HSE06+D3(BJ) predicts that a 2D sheet of monoclinic TiZr₂Te₆ (space group C2/m, No. 12) (number of layers: 1) has an E_vac − EF of 4.8 eV.
MGGAC predicts that the (110) cubic Zn₂IrTa surface (space group F4̄3m, No. 216) (8.7 Å thick layer) has an E_vac − EF of 4.7 eV.
DFT-PBEsol gives the (110) tetragonal Ga₃PtRu₂ surface (space group P4/mmm, No. 123) (8.6 Å thick layer) an E_vac − EF of 5.0 eV.
vdW-DF2 predicts that the (100) orthorhombic CdPb₄S₅ surface (space group Immm, No. 71) (6.1 Å thick layer) has an E_vac − EF of 4.9 eV.
r²SCAN+SOC predicts that the (001) surface of Sc2Zr3C4 (space group C2/m) (14.1 Å film) has an E_vac − EF of 2.5 eV.
DFT (r2SCAN) predicts that the (110) tetragonal Ru₄Y₅Ca surface (space group P4/mmm, No. 123) (9.6 Å thick layer) has an E_vac − EF of 3.4 eV.
r²SCAN+SOC gives the (001) surface of PtAgO2 (space group P2/m) (14.0 Å film) an E_vac − EF of 5.6 eV.
MS0 predicts that the (101̄0) hexagonal In₂MgP₂ surface (space group P6₃/mmc, No. 194) (13.6 Å thick layer) has an E_vac − EF of 5.0 eV.
hybrid DFT (HSE06) gives the (110) tetragonal AlPdZr₂ surface (space group P4/mmm, No. 123) (10.6 Å thick layer) an E_vac − EF of 3.9 eV.
r²SCAN+SOC predicts that the (001) tetragonal InAg₈ surface (space group I4/mmm, No. 139) (4.1 Å thick layer) (remark: doubtful: the k-mesh, or the interpolation on it, may be too coarse) has an E_vac − EF of 4.3 eV.
DFT (r2SCAN) gives the (110) tetragonal Fe₃Ta₂La surface (space group P4/mmm, No. 123) (8.6 Å thick layer) an E_vac − EF of 3.5 eV.
PBEsol+U+SOC predicts that the (112̄0) hexagonal Ga₂Tb surface (space group P6/mmm, No. 191) (8.4 Å thick layer) has an E_vac − EF of 4.3 eV.
hybrid DFT (HSE06) gives the (11-20) surface of BaIr2PdGa4 (space group R-3m) (4.3 Å film) an E_vac − EF of 3.3 eV.
hybrid DFT (HSE06) gives the (110) tetragonal Fe₃RuTi₄ surface (space group P4/mmm, No. 123) (4.2 Å thick layer) an E_vac − EF of 4.3 eV.
DFT-PBEsol gives a (100)-oriented slab of Tc₂P₃ (~10 Å thick) an E_vac − EF of 5.1 eV.
vdW-DF-cx gives a (110)-oriented slab of FeNi (thickness ≈ 9 Å, indexed as {100} in the underlying cubic cell) an E_vac − EF of 4.4 eV.
SCAN+rVV10 gives a (111)-oriented slab of GaMg₃ (≈12 Å thick, Ga → Y substitution at the outermost Ga sites) an E_vac − EF of 3.0 eV.
r²SCAN+SOC predicts that the (010) monoclinic La₃PSe₂ surface (space group C2/m, No. 12) (19.1 Å thick layer) has an E_vac − EF of 2.4 eV.
DFT-PBEsol gives an Al_Fe center in a sheet of Ga₂Fe₂S₅ (substituted fraction x = 1/8) (remark: not the ground state; doubtful) an E_vac − EF of 4.2 eV.
hybrid DFT (HSE06) gives the (110) tetragonal CuGeP₂ surface (space group I4̄2d, No. 122) (5.6 Å thick layer) an E_vac − EF of 5.4 eV.
DFT (LDA) gives a (11-20) film of Zr3C (about 8 Å thick, with Ta for the outermost Zr) an E_vac − EF of 3.4 eV.
r²SCAN+SOC predicts that the (11-20) surface of VPdS2 (space group P-6m2) (9.2 Å film) has an E_vac − EF of 4.7 eV.
DFT (r2SCAN) gives the (101) tetragonal WTi₄Ge₃ surface (space group I4/mcm, No. 140) (6.8 Å thick layer) an E_vac − EF of 3.9 eV.
vdW-DF-cx gives a (001)-oriented slab of WZrSi (approximately 8 Å thick, indexed in the ordered unit cell, with Ta on the outermost Zr sites) an E_vac − EF of 4.5 eV.